| Formula | Space group | System | Method | Remark | Result |
|---|---|---|---|---|---|
| rhombohedral In₂Ga₂Al₃N₇ | R3m, #160 | neutral In vacancy defect (VIn) (site 1 of 2), 42-atom host supercell | GW (G0W0@r2SCAN) | - | calculated largest spacing between adjacent energy levels near the Fermi level 0.738 eV; calculated gap between the highest occupied and lowest unoccupied levels 0.738 eV |
| Ta2Mn3Ge | R-3m | - | DFT-r2SCAN | - | cell parameter a 4.910 Å; c 11.99 Å |
| HfGeO4 | I41/a | As substituting for Ge, 25% As | AM05 | - | calculated largest spacing between adjacent energy levels near the Fermi level 2.235 eV; calculated gap between the highest occupied and lowest unoccupied levels 0.262 eV |
| tetragonal Ti₄NbAl₁₁ | P4mm, #99 | neutral Ti vacancy defect (VTi) (site 4 of 4), 64-atom host supercell | optB88-vdW | - | DOS within ~0.4 eV of E_F 0.422 states/eV per atom |
| cubic Sb₅Se₈ | F-43m, #216 | (001) slab, 17.5-Å-thick slab | TM | doubtful: the cells may differ in a second way, such as a distortion that only some of them made, so their differences needn't come from the stated change | DOS within ~0.2 eV of E_F 0.213 states/eV per atom |
| Hf₂TiSe₂Te₄ | - | neutral antisite Ti on the Te sublattice (TiTe) (next to 3 Hf) in a sheet, 27-atom host supercell | DFT (LDA) | - | DOS within ~0.4 eV of E_F 0.604 states/eV per atom |
| tetragonal Sr₂Ca₂Mg | I4/mmm, #139 | (100) slab, 8.3-Å-thick slab | DFT-PBEsol | - | work function φ 2.7 eV |
| orthorhombic ordered Cd₀.₇₅Hg₀.₂₅S₀.₇₅Se₀.₂₅ | Amm2, #38 | neutral antisite Hg on the Se sublattice (HgSe), 32-atom host supercell | DFT (LDA) | - | net magnetic moment of the simulation cell (spin only) 0.000 Bohr magnetons; highest spin magnetic moment among all atomic sites 0.000 Bohr magnetons |
| trigonal silver antimony telluride | P-3m1, #164 | neutral Te vacancy defect (VTe) (next to 3 Ag and 3 Sb), 36-atom host supercell | DFT-r2SCAN | - | DOS within ~0.4 eV of E_F 0.381 states/eV per atom |
| tetragonal LaYBi | P4/nmm, #129 | - | DFT-r2SCAN | - | DOS within ~0.4 eV of E_F 0.886 states/eV per atom; isotropic shear modulus μ (Hill approximation) 31.96 GPa; polycrystalline Young's modulus (Hill) 80.27 GPa; C11 87.93 GPa; C12 46.49 GPa; C13 26.26 GPa |
| orthorhombic CoNiGe | Pmc2₁, #26 | (110) slab, 10.0-Å-thick slab | DFT (LDA) | - | magnetic moment 0.2 Bohr magnetons per atom |
| Au2Cu2Sn3Bi | P3m1 | neutral C interstitial, 32-atom cell | DFT-PBEsol | - | DOS within ~0.4 eV of E_F 0.392 states/eV per atom |
| rhombohedral FePt₂Au | R-3m, #166 | (11-20) slab, 6.9-Å-thick slab | DFT-PBEsol | - | magnetic moment 0.9 Bohr magnetons per atom |
| monoclinic RbO₈ | C2/m, #12 | (100) slab, 7.0-Å-thick slab | DFT-PBEsol | - | work function φ 4.9 eV |
| rhombohedral WCo | R-3m, #166 | (11-20) slab, 6.7-Å-thick slab | DFT-PBEsol | - | calculated electronic band gap 0.0 eV |
| trigonal ZrNb₃Al₂C₂ | P3m1, #156 | (11-20) slab, 4.7-Å-thick slab | r2SCAN+rVV10 | - | DOS within ~0.2 eV of E_F 0.646 states/eV per atom |